First-principles data

crystal & system & functional & remark & segregation energy E$_{seg}$, referenced to the lowest-energy site in bulk W (negative means segregation is favorable) [eV] \\
\hline
interstitial C at the asymmetric 35.4° grain boundary (1 -4 1)/(-11 -4 5) (Σ27) in bcc W & site ranked 11 of 77 from the most stable by a learned potential, 0.78 solute atoms per nm² & DFT (r2SCAN) & not checked against measurements & -2.40 \\